Crystal  Space group  Case  Theory  Remark  ΔEf [eV]
In4 Ir2 Y3  P-6  neutral antisite Ir on the Y sublattice, 27-atom supercell, referenced to the pure elements  vdW-DF-cx  doubtful: it includes the strain energy of another functional's geometry  3.58
Ca1 Cu1 Sc1 Se3  P21/m  neutral Li interstitial defect, 24-atom supercell, referenced to the pure elements  PBEsol  -  -0.58